Computed values

TiSnO3 (titanium tin oxide) (P21/m), Al substitutional on Ti
functional: HSE06
(+/-) level relative to the valence band maximum: 0.67 eV
(+/-) level's depth below the conduction band minimum: 2.41 eV

Ba2GaNbO6 (Fm-3m), Si on Ga's site
functional: DD-RSH-CAM
remark: further charges may be stable
(+/0) level relative to the valence band maximum: 4.53 eV
(+/0) level's depth below the conduction band minimum: 1.31 eV

Ca3AsCl3 (Pm-3m), Cl self-interstitial
functional: r2SCAN+rVV10 with HSE06 band edges
remark: further charges may be stable
(0/-) level relative to the valence band maximum: 0.40 eV
(0/-) level's depth below the conduction band minimum: 2.33 eV

Ba2ZnSb2 (barium zinc antimonide) (Ibam), antisite Zn on the Sb sublattice
functional: r2SCAN+rVV10 with HSE06 band edges
(2+/+) level relative to the valence band maximum: 0.12 eV
(2+/+) level's depth below the conduction band minimum: 0.68 eV
(+/0) level relative to the valence band maximum: 0.46 eV
(+/0) level's depth below the conduction band minimum: 0.34 eV
(0/-) level relative to the valence band maximum: 0.62 eV
(0/-) level's depth below the conduction band minimum: 0.18 eV